DFT results

Cd2Zn2S3Se [Pmm2] was studied in PBEsol, where its lowest zone-centre optic mode frequency (negative when imaginary) equals 45.34 cm^-1.
ordered In₀.₅Ga₀.₅BN₂ [Amm2] (+2.4% uniaxial strain parallel to [010]) was studied in PBEsol, where its lowest zone-centre optic mode frequency (negative when imaginary) equals 110.2 cm^-1, its ε_∞ (isotropic average) equals 6.420 and its directionally averaged long-wavelength refractive index equals 2.534.
Ga₄NP₂As [Cm] was studied in BEEF-vdW, where its lowest zone-centre optic mode frequency (negative when imaginary) equals 73.07 cm^-1.
CaB2ZrO6 [R-3c] was studied in r2SCAN, where its lowest zone-centre optic mode frequency (negative when imaginary) equals 57.25 cm^-1.
Mg3Mn2HgS6 [P3m1] was studied in HSE06 (remark: not the ground state), where its lowest zone-centre optic mode frequency (negative when imaginary) equals 28.22 cm^-1.
Al₂InN₃ [P3m1] was studied in PBEsol, where its lowest zone-centre optic mode frequency (negative when imaginary) equals 105.2 cm^-1, its lattice thermal conductivity at room temperature, averaged over x, y and z equals 76.58 W/(m K), its in-plane (⊥ c) lattice thermal conductivity at room temperature equals 94.92 W/(m K), its c-axis component of the lattice thermal conductivity tensor at room temperature equals 39.88 W/(m K) and its average κ_L at room temperature (isotopically pure) equals 77.01 W/(m K).
Within AM05, Hf3Mn2In [Cmmm] is found to have a lowest zone-centre optic mode frequency (negative when imaginary) of 53.03 cm^-1.
Within PET-OMAD-S (machine-learned potential), ordered PbS₀.₄Se₀.₆ [R3m] is found to have a lowest zone-centre optic mode frequency (negative when imaginary) of -27.25 cm^-1.